Simulation summary

Crystal	Space group	System	Theory	Remark	⁹¹Zr Fermi contact term A_iso [MHz]
monoclinic ZrO2	P21/c	Se on O's site, charge +3, spin 1/2, on the O site with 3 Zr at a mean 2.09 Å, about C1 symmetry, nucleus: Zr with 6 O at 2.03 to 2.33 Å and 1 Se at 2.98 Å, 2.98 Å from the atom with the most spin	DD-PBE0 on HSE06 geometries	this charge is never the stable one; the isotropic part is numerically unsure by about 3 MHz; the isotropic part lacks core polarization	-7.26